NbOI2-type NbOClBr monolayer, Cl above / Br below (fixed-cell uniform switching path, s the path length in the coordinates of every atom) was studied in r²SCAN+rVV10 (remark: not checked against measurements), where its ΔE at s = 0.04 Å equals 2.2 meV per 8-atom cell, its ΔE at s = 0.09 Å equals 11.3 meV per 8-atom cell, its ΔE at s = 0.14 Å equals 18.2 meV per 8-atom cell, its ΔE at s = 0.19 Å equals 12.5 meV per 8-atom cell and its ΔE at s = 0.25 Å equals 7.7 meV per 8-atom cell.